crystal; symmetry; theory; result
Ge1 Si1 Ti1; C2/c; GGA-PBEsol; minimum atomic pair distance r_min 2.554 Å
Na2 Nb1 O6 Ta1; R3; HSE06@PBE; computed E_gap 4.50 eV